Computed values

Crystal; System; Theory; Remark; Midgap formation energy [eV]; Preferred defect charge q with the electron chemical potential at mid-gap [e]
alpha-GeTe; point defect Cl(Te), chemical potentials referenced to the elemental phases; rev-vdW-DF2 with HSE06 band edges; not checked against measurements; -0.33; 1
orthorhombic GeSe; point defect O(i), chemical potentials referenced to the elemental phases; r2SCAN+rVV10 with HSE06 band edges; "a lower state may be missing; not checked against measurements"; -1.46; 0.00